Computed values

With LAK with a full core hole on r²SCAN geometries, we obtain for an O atom (neighbours Zn at 1.88 Å (which has 4 O), Zn at 1.93 Å (4 O), Zn at 2.11 Å (4 O), In at 2.13 Å (3 O); 2.5 Å from the defect) at an O vacancy (charge 0; the missing O was bonded to 2 In and 2 Zn; nearest metals In at 1.9 Å, In at 1.9 Å, Zn at 2.2 Å, Zn at 2.3 Å and Ga at 3.4 Å) in a-InGaZnO₄ obtained at a quenching rate of 3 K ps⁻¹ (broadened by 1 eV, energy scale aligned to the experimental peak of ZnO) (remark: such values missed their lab check; a learned potential made the glass) an onset of the O K-edge absorption (where the cross-section reaches 0.25 Mb) of 531.83 eV, a centroid of the O K-edge absorption (over 528 to 548 eV) of 538.69 eV, a peak energy of the O K-edge absorption (1st of 4 peaks) of 533.3 eV, a peak energy of the O K-edge absorption (2nd of 4 peaks) of 535.1 eV, a peak energy of the O K-edge absorption (3rd of 4 peaks) of 537.9 eV and a peak energy of the O K-edge absorption (4th of 4 peaks) of 542.4 eV.